Computed values

compound & space group & case & functional & remark & result \\
\hline
Ti$_{2}$WCu & Fm$\bar{3}$m, cubic & - & HSE06 hybrid DFT & - & elastic constant C44 75.14 GPa; Poisson's ratio (Hill average) 0.328; longitudinal speed of sound in a polycrystal 5.253 km/s; transverse speed of sound in a polycrystal 2.659 km/s; elastic Debye temperature 360.0 K \\
La$_{4}$Pt$_{2}$Zn$_{3}$Ag$_{3}$ & Fmm2, orthorhombic & - & SCAN+rVV10 & - & calculated band gap 0.0 eV \\
CaCd2ZnSe4 & R3m & - & r2SCAN+D3(BJ) & - & volume 28 Å³/atom \\
InSbS$_{2}$ & P4/mmm, tetragonal & - & r2SCAN meta-GGA & - & formation energy -0.2 eV/atom \\
TiNbRu3Ag & Amm2 & - & MACE-MPA-0 (machine-learned potential) & without LO-TO splitting & highest zone-center phonon frequency 240 cm-1 \\
BaSrW$_{2}$O$_{8}$ & I$\bar{4}$m2, tetragonal & - & PET-MAD-S 1.6 (machine-learned potential) & - & elastic constant C44 17.20 GPa; highest zone-centre vibration of the computed cell 955.5 cm⁻¹; Poisson's ratio (Hill average) 0.336; longitudinal speed of sound in a polycrystal 4.099 km/s; transverse speed of sound in a polycrystal 2.035 km/s; elastic Debye temperature 258.8 K \\
NiCu$_{3}$Ag$_{2}$ & P$\bar{3}$m1, trigonal & -1% strain applied along the [0001] axis & DFT-LDA & - & density of states within about 0.2 eV of the Fermi level 0.473 states/eV per atom \\
InCl$_{2}$Br & C2/m, monoclinic & [010], [001] shear strain component = +4.5% & HSE06+BSE & - & binding energy of the lowest direct exciton 1.289 eV; energy of the lowest bright exciton 3.453 eV; refractive index at 589 nm with excitons 2.014 \\